DFT results

## hexagonal close-packed barium(10-10) slab, thickness t = 11.3 Å
LDA results
surface energy σ: 0.4 J/m2

## UO2 [Fm-3m], Cl substituting for O, 1 in 16
r2SCAN results
total spin magnetic moment of the cell: 17 μB
highest spin magnetic moment among all atomic sites: 2.122 μB

## W3MoS7Se [Pm]
rVV10 results
calculated widest band gap in the vicinity of the Fermi level: 0.808 eV
calculated occupied-unoccupied gap: 0.808 eV

## orthorhombic Ta5Mn [Cmmm, orthorhombic]
PET-OMat-S (machine-learned potential) results
E_form: 0.0 eV/atom

## trigonal HfTa3V8 [P3m1, trigonal]
r2SCAN results
DOS near E_F (about ±0.4 eV): 1.205 states/eV per atom

## NbS [P-6m2], Fe substituting for Nb, 5.56% Fe
TASK results
DOS near E_F (about ±0.4 eV): 0.486 states/eV per atom

## Sr2In3 [C2/m], Cd substituting for In (9-fold site), 1 in 18
PBEsol results
DOS near E_F (about ±0.4 eV): 0.756 states/eV per atom

## Ca2GeO4 [Fddd]
LDA results
calculated widest band gap in the vicinity of the Fermi level: 3.537 eV
calculated occupied-unoccupied gap: 3.537 eV